gas-phase dissociative ionization e⁻ + BMe(OH) → BMe + OH⁺ + 2 e⁻; r2SCAN-D4//ωB97X-D3(BJ) (remark: not checked against measurements); reaction threshold energy from thermochemistry at 0 K 18.47 eV
gas-phase dissociative electron attachment e⁻ + Co(NMe2) → Co⁻ + NMe2; PBE0-D3(BJ)//ωB97X-D3(BJ) (remark: not checked against measurements; a ground state's spin is unsure; an electronic state is unsure); reaction threshold energy from thermochemistry at 0 K 1.31 eV
the gas-phase dissociative electron attachment e⁻ + BH(NH2) → BH + NH2⁻; r2SCAN-D4//ωB97X-D3(BJ) (remark: not checked against measurements); reaction threshold energy from thermochemistry at 0 K 4.88 eV
gas-phase dissociative ionization e⁻ + Ru(chd)(CO)2 → Ru(CO)2 + chd⁺ + 2 e⁻, chd: 1,3-cyclohexadiene; r2SCAN-D4//ωB97X-D3(BJ) (remark: not checked against measurements); reaction threshold energy from thermochemistry at 0 K 10.54 eV
RuI(CO)4 + I⁺ + 2e⁻ channel in the electron ionization of gas-phase RuI2(CO)4; r2SCAN-D4//ωB97X-D3(BJ) (remark: not checked against measurements; includes a large, rough spin-orbit shift); reaction threshold energy from thermochemistry at 0 K 12.44 eV
the gas-phase dissociative electron attachment e⁻ + nPrOH → nPr⁻ + OH, parent molecule: 1-propanol; ωB97M-V//ωB97X-D3(BJ) (remark: not checked against measurements); reaction threshold energy from thermochemistry at 0 K 4.05 eV
the gas-phase dissociative electron attachment e⁻ + Ru(dmbd)(CO)3 → Ru(CO)3⁻ + dmbd, dmbd: 2,3-dimethylbutadiene; ωB97M-V//ωB97X-D3(BJ) (remark: not checked against measurements); reaction threshold energy from thermochemistry at 0 K 1.29 eV
gas-phase DEA reaction MoOCl2 + e⁻ → MoOCl⁻ + Cl; B2GP-PLYP-D3(BJ)//ωB97X-D3(BJ) (remark: not checked against measurements; a ground state's spin is unsure); reaction threshold energy from thermochemistry at 0 K 2.99 eV
gas-phase ion-pair formation e⁻ + Htfac → CH3C(O)CHCCF3⁺ (as loosely held pieces) + OH⁻ + e⁻, parent molecule: trifluoroacetylacetone (enol); PBE0-D3(BJ)//ωB97X-D3(BJ) (remark: not checked against measurements); reaction threshold energy from thermochemistry at 0 K 11.48 eV
gas-phase dipolar dissociation e⁻ + B(PH3) → PH3⁺ + B⁻ + e⁻; B2GP-PLYP-D3(BJ)//ωB97X-D3(BJ) (remark: not checked against measurements; a ground state's spin is unsure); reaction threshold energy from thermochemistry at 0 K 9.86 eV
gas-phase DEA reaction IrO2F + e⁻ → IrOF⁻ + O; ωB97M-V//ωB97X-D3(BJ) (remark: not checked against measurements); reaction threshold energy from thermochemistry at 0 K 1.56 eV
gas-phase dissociative electron attachment e⁻ + SnMeCl → SnMe⁻ + Cl; ωB97M-V//ωB97X-D3(BJ) (remark: not checked against measurements); reaction threshold energy from thermochemistry at 0 K 3.17 eV
the gas-phase dissociative ionization e⁻ + CuCl(SMe2) → CuCl⁺ + Me2S + 2 e⁻; ωB97M-V//ωB97X-D3(BJ) (remark: not checked against measurements); reaction threshold energy from thermochemistry at 0 K 11.74 eV
reaction IrH(PF3)3(g) + e⁻ → Ir(PF3)3⁺(g) + H⁻(g) + e⁻; B2GP-PLYP-D3(BJ)//ωB97X-D3(BJ) (remark: not checked against measurements); reaction threshold energy from thermochemistry at 0 K 10.42 eV
gas-phase EI fragmentation SbF2Cl + e⁻ → [SbFCl]⁺ + F + 2e⁻; CCSD(T)//ωB97X-D3(BJ) (remark: not checked against measurements); reaction threshold energy from thermochemistry at 0 K 13.28 eV
gas-phase reaction e + ICl → I⁺ + Cl + 2e; CCSD(T)//ωB97X-D3(BJ) (remark: not checked against measurements); reaction threshold energy from thermochemistry at 0 K 12.29 eV
gas-phase dissociative electron attachment e⁻ + BH3(NCMe) → BH2(NCMe) + H⁻, NCMe: acetonitrile; PBE0-D3(BJ)//ωB97X-D3(BJ) (remark: not checked against measurements); reaction threshold energy from thermochemistry at 0 K 2.42 eV
gas-phase dissociative electron attachment e⁻ + SnH2(NMe2) → SnH(NMe2)⁻ + H; r2SCAN-D4//ωB97X-D3(BJ) (remark: not checked against measurements); reaction threshold energy from thermochemistry at 0 K 0.89 eV
gas-phase EI fragmentation PO2Cl + e⁻ → [PO2]⁺ + Cl + 2e⁻; PBE0-D3(BJ)//ωB97X-D3(BJ) (remark: not checked against measurements); reaction threshold energy from thermochemistry at 0 K 14.40 eV
gas-phase ion-pair formation e⁻ + SiH3(NHtBu) → SiH3⁻ + NHtBu⁺ (rearranged) + e⁻; r2SCAN-D4//ωB97X-D3(BJ) (remark: not checked against measurements); reaction threshold energy from thermochemistry at 0 K 7.53 eV
gas-phase dissociative ionization e⁻ + BMe2(OH2) → BMe(OH2) + CH3⁺ + 2 e⁻; B2GP-PLYP-D3(BJ)//ωB97X-D3(BJ) (remark: not checked against measurements; a ligand is only loosely held, with no true bond); reaction threshold energy from thermochemistry at 0 K 12.96 eV
the gas-phase ion-pair formation e⁻ + SnH3(NHMe) → SnH2(NHMe)⁺ + H⁻ + e⁻; ωB97M-V//ωB97X-D3(BJ) (remark: not checked against measurements); reaction threshold energy from thermochemistry at 0 K 9.02 eV
dissociative electron capture by gaseous HfCl2(NH2) to give HfCl(NH2) + Cl⁻; PBE0-D3(BJ)//ωB97X-D3(BJ) (remark: not checked against measurements; the spin-orbit correction may lower a closed shell slightly too much); reaction threshold energy from thermochemistry at 0 K 1.78 eV
the gas-phase ion-pair formation e⁻ + BF3(thf) → BF2(thf)⁺ + F⁻ + e⁻, thf: tetrahydrofuran; ωB97M-V//ωB97X-D3(BJ) (remark: not checked against measurements); reaction threshold energy from thermochemistry at 0 K 8.64 eV